First-principles data

With DFT-r2SCAN, we obtain for GaN (wurtzite), Mg content 25% and Si content 25% of cation sites (zero stress, single Ga24Mg12Si12N48 SQS, monodomain state) (remark: not checked against measurements) an elastic constant C11 of 332 GPa, an elastic constant C12 of 124 GPa, an elastic constant C13 of 97 GPa, an elastic constant C33 of 345 GPa and an elastic constant C44 of 97 GPa.